- TiSnSSe3 (Cm, No. 8), atomically thin sheet, thickness of 2 layers: r²SCAN (remark: doubtful) WF 6.00 eV
- WMo2Al (P4_2/mmc, No. 131): vdW-DF2 average volume per atom 16.3 Å³/atom
- Mo8P5 (Pm, No. 6): DFT-LDA average DOS within approximately ±0.4 eV of the Fermi level 0.561 states/eV per atom
- SnGeSi4 (Pm, No. 6), Ga substitutional on Si (site 4 of 8), substituted fraction x = 1/16: SevenNet-l3i5 (machine-learned potential) substitutional energy -0.17 eV